compound; symmetry; theory; average nearest-neighbor distance around Na (CN = 4) [angstrom]
NaAg3Ge2S6; P1; DFT-r2SCAN; 2.757
Na2TaNbO6; C2; DFT-PBE; 2.355